First-principles data

Compound, Symmetry, Theory, Remark, "Mixing enthalpy (reference states: Li and Y, both in space group P63/mmc) [meV atom⁻¹]"
orthorhombic Y3Li5, Amm2, WC, doubtful: it includes the strain energy of another functional's geometry, 187.5